Computed values

Task: estimate the HSE06 hybrid DFT result for Hf2KLaO6 (Amm2) (optimized at 8 GPa from a Cm starting model).
Answer: calculated direct gap Eg,dir 5.268 eV

Task: estimate the PBE+D4 result for sodium sulfide (Na2S) (P63/mmc).
Answer: calculated direct gap Eg,dir 1.773 eV

Task: estimate the GGA-PBEsol result for ordered ZrSi0.5Ge0.5O4 (Cm).
Answer: calculated direct gap Eg,dir 3.634 eV

Q: What does HSE06@PBE give for ordered Ge2.5Si0.5N4 (Pm) (under +1.2% shear between [010] and [001])?
A: The calculated direct gap Eg,dir is 3.725 eV.